Simulation summary

Compound & Theory & Remark & AR [fΩ m²] & Mean electron reflectivity [%] & G/A (Landauer) [×10¹⁵ S/m²] \\
\hline
twin boundary in TaN (WC-type, twin plane (21-34)) & r²SCAN + Landauer transport & this method missed its lab check on pure metals' clean boundaries; a lower structure may exist; sensitive to the cell, as the crystal has few channels & 122 & 77.5 & 0.006338 \\